Calculated properties

YSc$_{2}$Ag$_{3}$S$_{6}$ in P31m, trigonal by DFT (PBEsol) -> bulk modulus 75 GPa